Computed values

1. amorphous GaZnO_x (Ga/Zn = 1/5), O atom (bonded to 1 Ga and 2 Zn; 1.65 Å from the defect) at interstitial H (charge -1; as a hydroxyl; nearest metals Zn at 2.3 Å, Zn at 2.4 Å, Zn at 2.5 Å, Ga at 2.5 Å and Zn at 2.7 Å): HSE06 on r2SCAN geometries (remark: such values missed their lab check; a learned potential made the glass; metals trap two of the electrons, and in HSE06 such forms are almost never as stable as charge +1; includes a lasting rearrangement of the glass) C_Q(¹⁷O) 4.21 MHz
2. dissociation of adsorbed SiHCl₃ into adsorbed SiCl₃ and adsorbed H on Ni-terminated δ-Ni₂Si(100), axes ordered b < a < c, at a CO precoverage of 5.7 nm⁻², surface cell area 1.05 nm²: r2SCAN+rVV10//rev-vdW-DF2 (remark: the same calculation in rev-vdW-DF2 missed its lab check on clean surfaces' barriers; the layer rearranges into a higher form than its reference, and a lower one may exist) apparent activation energy relative to the gas-phase reactant -0.59 eV, ΔE_a,app (covered − clean), with gas-phase reference states 1.16 eV
3. NaTaO₃ crystallized in a perovskite lattice, (111)-oriented film under +2% biaxial strain, space group P21/c: r2SCAN+rVV10 (remark: not checked against measurements) normalised weight w_O at the valence band edge 0.99, CBM Ta fraction 0.96
4. rupture of the Si–N linkage of Si(NH₂)(OH)₂–N(SiH₃)₂ (a molecular model of silicon nitride) by H₃PO₄ and H₃O⁺ acting together in water, 3 additional explicit water molecules, 1 M preassociated etchant, associative pathway: ωB97M-V/SMD//B3LYP-D4 (remark: this method missed its lab check) G(reactant complex) − G(separated reactants) at 25 °C -11.2 kJ/mol, Gibbs free energy of the first transition state (Si-O bond formation) relative to the separated reactants at 25 °C -2.2 kJ/mol, G(first intermediate, adduct) − G(separated reactants) at 25 °C -26.9 kJ/mol, ΔG(separated reactants → TS2) at 25 °C with 2 H transfers in TS2 21.0 kJ/mol, free energy of intermediate 2 (an adduct) with respect to the isolated reactants at 25 °C -21.1 kJ/mol, ΔG‡ for Si-N bond cleavage via TS3 measured from the separated reactants at 25 °C -12.5 kJ/mol
5. clean GaSb(110), reaction GeH4(g) → GeH3* + H* (dissociative adsorption; GeH3 goes to the Ga atom and H to the Sb atom) at two bonded surface atoms (bare Ga and bare Sb), 1.58 nm² cell: transition-state theory on rev-vdW-DF2//r2SCAN+rVV10 (remark: r2SCAN+rVV10 missed its lab check on barriers) base-10 logarithm of the per-site rate (s⁻¹, per free site) of barrier crossing from the gas at 1 Torr and 400 °C -1.8, base-10 logarithm of the per-site rate (s⁻¹, per free site) of barrier crossing from the gas at 1 Torr and 550 °C -0.8, base-10 logarithm of the per-site rate (s⁻¹, per free site) of barrier crossing from the gas at 1 Torr and 700 °C 0.0, log10 of the surface reaction rate constant in s⁻¹, starting from the adsorbed state, at 400 °C 5.6, log10 of the surface reaction rate constant in s⁻¹, starting from the adsorbed state, at 550 °C 6.9, log10 of the surface reaction rate constant in s⁻¹, starting from the adsorbed state, at 700 °C 7.8
6. otherwise H-covered Si(001)-2×1, band of the antisymmetric Si-H stretch of SiH3 bonded to Ge (2 modes per cell) at the reacting site after the step SiH4(g) → SiH3* + H* (at the two atoms of one dimer (bare Ge and bare Ge)), 2.4 nm² cell: r2SCAN+rVV10 (remark: not checked against measurements; the product may have lower forms) IR band intensity per simulation cell (electric field along the surface normal) 5.8 km/mol
7. bare bixbyite In2O3(111), F atom (bonded to 2 In of the surface) of reacted F2 (split into 2 × F (on In)), coverage 0.56 per nm²: PBEsol ΔSCF on r2SCAN+rVV10 geometries (remark: not checked against measurements; other products may be lower) F 1s binding energy shift relative to F bonded to F in gas-phase F₂ -8.03 eV
8. amorphous In-Zn oxide (In:Zn = 1:3), O atom (neighbours Zn at 2.04 Å (which has 4 O), Zn at 2.12 Å (5 O), In at 2.14 Å (6 O), In at 2.17 Å (5 O)), defect-free, quenched sample 5, 1 eV broadening, energy scale calibrated to ZnO's measured peak: LAK with a full core hole on r2SCAN geometries (remark: not checked against measurements; a learned potential made the glass) oxygen K-edge photoabsorption cross section at peak 1 of 2 1.04 Mb, O K-edge absorption cross section at the 2nd of 2 peaks 0.77 Mb
9. 4H-SiC (P63mc), Al on Si's site next to Mg on Si's site, 4H polytype, charge 0, spin 3/2, on the hexagonal site of Si and the quasi-cubic site of Si, about Cs symmetry, nucleus: C with 3 Si at 1.86 Å and 1 Mg at 2.13 Å, 3.42 Å from the atom with the most spin, mean of 2 alike: r2SCAN on HSE06 geometries spin-up minus spin-down electron count in the atom's Voronoi cell 0.400 electrons
10. scission of surface-bound SiFCH₃ into surface-bound CH₃ and SiF on the Co/Si termination of CoSi₂(110): rev-vdW-DF2 transition-state C–Si bond length for the bond being broken 2.40 Å, ν‡ (magnitude of the imaginary frequency, fixed slab) 183 cm⁻¹, net atomic Bader charges summed over the adsorbate in the transition state -0.11 e, zero-point energy correction to the forward activation energy -0.02 eV
11. substitutional K on the Ta site in amorphous Ta₅₀C₂₅N₂₅, site average: RPBE on r2SCAN geometries (remark: not checked against measurements; a learned potential made the glass) E_sub with μ_K and μ_Ta set to the bulk elements 4.77 eV
12. antiferrodistortive TiSrO₃, Au at the Ti position (Au_Ti), charge -2, spin 1/2, about C1 symmetry, nucleus: Ti with 6 O at 1.82 to 2.07 Å, 3.9 Å from the atom with the most spin: PBEsol on HSE06 geometries (remark: hardly checked against measurements for such a metal; this charge is never the stable one; some of the distortion may be the host's own) A_iso(⁴⁷Ti) -4.94 MHz, dipolar hyperfine constant T for ⁴⁷Ti (A∥ = a_iso + 2T) -1.47 MHz